First-principles data

According to PBE, Ir1 O5 W1 (Amm2) ((001) plane strained biaxially by +1.6%) has a unit-cell edge length a of 3.860 angstrom, a b-axis length of 4.025 angstrom, a lattice parameter c of 12.41 angstrom, a mass per unit volume of 7.858 g/cm3, a mean nearest-neighbor separation of 1.924 angstrom and a shortest W nearest-neighbour distance of 1.802 angstrom.

According to PBEsol, Al1 N4 Sc2 Y1 (P2/m) (uniaxial strain ε = -4.5% along [010]) has a unit-cell edge length a of 5.578 angstrom, a b-axis length of 3.037 angstrom, a lattice parameter c of 5.625 angstrom, a mass per unit volume of 4.873 g/cm3, a mean nearest-neighbor separation of 2.157 angstrom and a shortest Sc nearest-neighbour distance of 2.146 angstrom.

At the PBEsol level, As3 Bi1 Fe4 Li4 (P4mm) (uniaxial strain ε = -1.6% along [001]) shows a unit-cell edge length a of 5.425 angstrom, a lattice parameter c of 6.120 angstrom, a mass per unit volume of 6.315 g/cm3, a mean nearest-neighbor separation of 2.467 angstrom, a shortest Bi nearest-neighbour distance of 2.562 angstrom and a longest Bi bond length in the first coordination shell of 2.749 angstrom.

According to PBEsol, C1 Fe1 V1 (P3m1) (at 8 GPa) has a unit-cell edge length a of 2.833 angstrom, a lattice parameter c of 4.100 angstrom, a mass per unit volume of 6.923 g/cm3, a mean nearest-neighbor separation of 1.913 angstrom, a shortest V nearest-neighbour distance of 1.984 angstrom and a longest V bond length in the first coordination shell of 1.984 angstrom.

According to r²SCAN, Hf1 O9 Sr3 Ti2 (P4/mmm) has a unit-cell edge length a of 3.994 angstrom, a lattice parameter c of 11.89 angstrom, a mass per unit volume of 5.961 g/cm3 and a mean nearest-neighbor separation of 2.128 angstrom.

According to PBEsol, Al10 Ni3 Rh2 (P4/mmm) ((001) plane strained biaxially by +3%) has a unit-cell edge length a of 4.295 angstrom, a lattice parameter c of 13.28 angstrom, a mass per unit volume of 4.420 g/cm3, a mean nearest-neighbor separation of 2.512 angstrom, a shortest Ni nearest-neighbour distance of 2.488 angstrom and a longest Ni bond length in the first coordination shell of 2.674 angstrom.

According to PBE, Ge5Si3 (P3m1) (at 2 GPa) has a unit-cell edge length a of 3.951 angstrom, a lattice parameter c of 12.98 angstrom, a mass per unit volume of 4.235 g/cm3, a mean nearest-neighbor separation of 2.410 angstrom, a shortest Si nearest-neighbour distance of 2.375 angstrom and a longest Si bond length in the first coordination shell of 2.418 angstrom.

According to PBEsol, HfO2 (P42/nmc) (+2% biaxial strain in the (110) plane) has a unit-cell edge length a of 3.574 angstrom, a lattice parameter c of 5.234 angstrom, a mass per unit volume of 10.46 g/cm3, a mean nearest-neighbor separation of 2.056 angstrom, a shortest Hf nearest-neighbour distance of 2.056 angstrom and a longest Hf bond length in the first coordination shell of 2.056 angstrom. As measured, unstrained HfO2 (phase not stated) has a density of 10.2 g/cm³.